According to r2SCAN+U, SrFe3Cr9O19 (P6_3/mmc) has an average partial charge on strontium by Bader partitioning of 1.66 e, an average partial charge on iron by Bader partitioning of 1.81 e, an average partial charge on chromium by Bader partitioning of 1.87 e and an average partial charge on oxygen by Bader partitioning of -1.26 e.
At the r²SCAN level, MgCu8In3 (P3m1) shows an average partial charge on magnesium by Bader partitioning of 1.61 e, an average partial charge on copper by Bader partitioning of -0.30 e and an average partial charge on indium by Bader partitioning of 0.27 e.
At the r²SCAN level, Ca6Pd2Bi (Immm) shows an average partial charge on palladium by Bader partitioning of -2.14 e and an average partial charge on bismuth by Bader partitioning of -2.16 e.
At the r²SCAN level, MgZrZn2 (P4/mmm) shows an average partial charge on magnesium by Bader partitioning of 1.51 e, an average partial charge on zirconium by Bader partitioning of 1.17 e and an average partial charge on zinc by Bader partitioning of -1.34 e.
According to r²SCAN, V4AuC2As (P-6m2) has an average partial charge on vanadium by Bader partitioning of 1.35 e, an average partial charge on gold by Bader partitioning of -0.88 e, an average partial charge on carbon by Bader partitioning of -1.80 e and an average partial charge on arsenic by Bader partitioning of -0.93 e.
According to r²SCAN, Mg3Co2In7 (C2/c) has an average partial charge on magnesium by Bader partitioning of 1.51 e, an average partial charge on cobalt by Bader partitioning of -1.06 e and an average partial charge on indium by Bader partitioning of -0.34 e.
According to r2SCAN+rVV10, Bi2Sn3Te6 (R-3m) has an average partial charge on bismuth by Bader partitioning of 0.75 e, an average partial charge on tin by Bader partitioning of 0.70 e and an average partial charge on tellurium by Bader partitioning of -0.60 e.
At the r2SCAN+rVV10 level, LaBi2Cu2O4Se2 (I4/mmm) shows an average partial charge on lanthanum by Bader partitioning of 2.18 e, an average partial charge on bismuth by Bader partitioning of 1.83 e, an average partial charge on copper by Bader partitioning of 0.43 e, an average partial charge on oxygen by Bader partitioning of -1.30 e and an average partial charge on selenium by Bader partitioning of -0.76 e.
According to r²SCAN, PaUS4 (I4_1/amd) has an average partial charge on protactinium by Bader partitioning of 2.34 e, an average partial charge on uranium by Bader partitioning of 2.06 e and an average partial charge on sulfur by Bader partitioning of -1.10 e.
At the r²SCAN level, Y2Co3P4 (P-4m2) shows an average partial charge on yttrium by Bader partitioning of 1.75 e, an average partial charge on cobalt by Bader partitioning of -0.07 e and an average partial charge on phosphorus by Bader partitioning of -0.82 e.
At the r2SCAN+U+rVV10 level, Cs4Mn3InCl12 (Im-3m) shows an average partial charge on cesium by Bader partitioning of 0.87 e, an average partial charge on manganese by Bader partitioning of 1.46 e, an average partial charge on indium by Bader partitioning of 1.29 e and an average partial charge on chlorine by Bader partitioning of -0.76 e.
At the r2SCAN+rVV10 level, C12H12ClCuN5O6 (P-1) shows an average partial charge on copper by Bader partitioning of 1.18 e, an average partial charge on carbon by Bader partitioning of 0.35 e, an average partial charge on oxygen by Bader partitioning of -1.12 e, an average partial charge on nitrogen by Bader partitioning of -1.07 e, an average partial charge on hydrogen by Bader partitioning of 0.28 e and an average partial charge on chlorine by Bader partitioning of 3.31 e.
According to r2SCAN+rVV10, Tl3Tb2HoSe6 (C2/m) has an average partial charge on thallium by Bader partitioning of 0.58 e, an average partial charge on terbium by Bader partitioning of 1.87 e, an average partial charge on holmium by Bader partitioning of 1.88 e and an average partial charge on selenium by Bader partitioning of -1.22 e.
At the r2SCAN+U level, CuMgP2O7 (P-1) shows an average partial charge on copper by Bader partitioning of 1.34 e, an average partial charge on magnesium by Bader partitioning of 1.79 e, an average partial charge on phosphorus by Bader partitioning of 3.90 e and an average partial charge on oxygen by Bader partitioning of -1.56 e.
At the r²SCAN level, HgZnF6 (P-1) shows an average partial charge on mercury by Bader partitioning of 1.84 e, an average partial charge on zinc by Bader partitioning of 1.65 e and an average partial charge on fluorine by Bader partitioning of -0.58 e.
At the r2SCAN+U level, NaCaPuCl6 (P-31c) shows an average partial charge on sodium by Bader partitioning of 0.90 e, an average partial charge on calcium by Bader partitioning of 1.60 e, an average partial charge on plutonium by Bader partitioning of 2.07 e and an average partial charge on chlorine by Bader partitioning of -0.76 e.
At the r²SCAN level, Zr4PdAg (Cmmm) shows an average partial charge on palladium by Bader partitioning of -1.47 e and an average partial charge on silver by Bader partitioning of -1.13 e.
At the r²SCAN level, Au2AlSn (P2_1/m) shows an average partial charge on gold by Bader partitioning of -1.27 e, an average partial charge on aluminum by Bader partitioning of 1.87 e and an average partial charge on tin by Bader partitioning of 0.66 e.
At the r²SCAN level, RhInSn (I4/mmm) shows an average partial charge on rhodium by Bader partitioning of -0.92 e, an average partial charge on indium by Bader partitioning of 0.41 e and an average partial charge on tin by Bader partitioning of 0.51 e.
According to r²SCAN, Ca2AgIn5 (I4/mmm) has an average partial charge on calcium by Bader partitioning of 1.31 e, an average partial charge on silver by Bader partitioning of -0.58 e and an average partial charge on indium by Bader partitioning of -0.41 e.
According to r²SCAN, SrRu2AsP (I4mm) has an average partial charge on strontium by Bader partitioning of 1.45 e, an average partial charge on ruthenium by Bader partitioning of -0.21 e, an average partial charge on arsenic by Bader partitioning of -0.50 e and an average partial charge on phosphorus by Bader partitioning of -0.54 e.
According to r²SCAN, YPd8Pt4 (I4/mmm) has an average partial charge on yttrium by Bader partitioning of 1.96 e, an average partial charge on palladium by Bader partitioning of -0.08 e and an average partial charge on platinum by Bader partitioning of -0.33 e.
According to r2SCAN+U, SrMg14NiO16 (P4/mmm) has an average partial charge on strontium by Bader partitioning of 1.46 e, an average partial charge on magnesium by Bader partitioning of 1.74 e, an average partial charge on nickel by Bader partitioning of 1.24 e and an average partial charge on oxygen by Bader partitioning of -1.70 e.
At the r2SCAN+U level, CaNi2RuO6 (R3) shows an average partial charge on calcium by Bader partitioning of 1.60 e, an average partial charge on nickel by Bader partitioning of 1.38 e, an average partial charge on ruthenium by Bader partitioning of 2.12 e and an average partial charge on oxygen by Bader partitioning of -1.08 e.
According to r²SCAN, YNiSb (P6_3/mmc) has an average partial charge on yttrium by Bader partitioning of 1.72 e, an average partial charge on nickel by Bader partitioning of -0.67 e and an average partial charge on antimony by Bader partitioning of -1.06 e.
According to r2SCAN+rVV10, VSiTe3 (P-1) has an average partial charge on vanadium by Bader partitioning of 1.17 e, an average partial charge on silicon by Bader partitioning of 0.67 e and an average partial charge on tellurium by Bader partitioning of -0.61 e.
According to r2SCAN+rVV10, La3TiSe6 (Cmc2_1) has an average partial charge on lanthanum by Bader partitioning of 1.86 e, an average partial charge on titanium by Bader partitioning of 1.57 e and an average partial charge on selenium by Bader partitioning of -1.19 e.
According to r²SCAN, Sc8Se (P-62m) has an average partial charge on selenium by Bader partitioning of -1.67 e.
According to r²SCAN, CaNbPd6 (P4/mmm) has an average partial charge on calcium by Bader partitioning of 1.32 e, an average partial charge on niobium by Bader partitioning of 1.54 e and an average partial charge on palladium by Bader partitioning of -0.48 e.
At the r²SCAN level, La2NiPd3Al2 (P3m1) shows an average partial charge on lanthanum by Bader partitioning of 1.51 e, an average partial charge on nickel by Bader partitioning of -1.12 e, an average partial charge on palladium by Bader partitioning of -1.52 e and an average partial charge on aluminum by Bader partitioning of 1.34 e.
According to r²SCAN, BaMg2InSi (I4mm) has an average partial charge on barium by Bader partitioning of 1.21 e, an average partial charge on magnesium by Bader partitioning of 1.40 e, an average partial charge on indium by Bader partitioning of -1.81 e and an average partial charge on silicon by Bader partitioning of -2.20 e.
At the r²SCAN level, Ti2TaW (Imma) shows an average partial charge on titanium by Bader partitioning of 0.81 e, an average partial charge on tantalum by Bader partitioning of -0.29 e and an average partial charge on tungsten by Bader partitioning of -1.33 e.